Calculated properties

Compound; Symmetry; System; Functional; Remark; Result
Bi₂ZnBa₂; #72; -; LDA; doubtful: it includes the strain energy of another functional's geometry; energy of formation -0.79 eV per atom
Cs₂H₂SSe; #1; -; HSE06; -; "theoretical widest gap near the Fermi level 3.887 eV; theoretical gap between filled and empty levels 3.887 eV"
CoFe₂; #139; Co-site Ni, 1-in-9 replacement; PBEsol; -; substitution energy 0.33 eV
Rh₇Y; #225; -; r2SCAN; -; density of states within about 0.4 eV of the Fermi level 0.983 states/eV per atom
Sc₂SbSe; #62; Sb-site Sn, 1-in-8 replacement; HSE06; -; substitution energy 0.82 eV
Al₂FeLaO₆; #146; O-site F (site 1 of 2), F doping level: 16.7%; r2SCAN; "not the ground state; doubtful"; theoretical widest gap near the Fermi level 1.435 eV
Pd₂SeS₃; #4; Se-site As, 1-in-4 replacement; MACE-MPA-0 (machine-learned potential); doubtful: it includes the strain energy of another functional's geometry; substitution energy 0.29 eV
Pb₅Se₅S; #12; -; MS-PBEl; -; density of states within about 0.4 eV of the Fermi level 0.531 states/eV per atom